| formula | system | functional | remark | initial-state contribution to the In 1s binding energy shift from the average over In atoms in the defect-free film [eV] | defect-induced initial-state shift in the In 1s binding energy of the same atom [eV] |
|---|---|---|---|---|---|
| amorphous In-Ga-O with In:Ga = 2:1 | In atom (bonded to 6 O; 2.82 Å from the defect) at interstitial H (charge +1; as a hydroxyl; nearest metals In at 2.5 Å, In at 2.7 Å, In at 2.7 Å, In at 2.8 Å and In at 2.9 Å) | DFT (r2SCAN) | not checked against measurements; a learned potential made the glass; without the cell's charged background, about 0.2 eV higher per unit of positive charge; with the core hole its sign may differ | 0.36 | 0.29 |